Simulation summary

Formula & Symmetry & Functional & Remark & net magnetic moment μ [μ_B/atom] \\
\hline
FeF3 & P-62c & r2SCAN+U & - & 0.00 \\
tetragonal Ca9Sb2As4O2 & I4/m & r2SCAN+rVV10 & - & 0.00 \\
hexagonal CeNiP & P63/mmc & r²SCAN & - & 0.34 \\
trigonal La2Co15Br2 & P-3 & r²SCAN & the magnetic order is undecided & 1.37 \\
trigonal LaCrTeO6 & P312 & r²SCAN & - & 0.00 \\
Th2Co15Br2 & P-3 & r²SCAN & the magnetic order is undecided & 1.38 \\
tetragonal SrZn(CO3)2 & P-421m & r²SCAN & - & 0.00 \\
trigonal CaMgFeAs2 & P3m1 & r²SCAN & - & 0.00 \\
tetragonal Ba2CuTeO6 & I4/mmm & r²SCAN & - & 0.00 \\
Co5Si2 & C2/m & r²SCAN & - & 0.99 \\
hexagonal MnNiGa & P63/mmc & r²SCAN & - & 1.33 \\
tetragonal La2Mn2O3Se2 & I4/mmm & r²SCAN & - & 0.00 \\